DFT results

C8 Si7 Sn1 (#156) by SevenNet-0 (machine-learned potential) (remark: without LO-TO splitting) -> highest optical phonon frequency at Γ 860 1/cm
PbBr2 (R-3m) by LDA (remark: without LO-TO splitting) -> highest optical phonon frequency at Γ 126 1/cm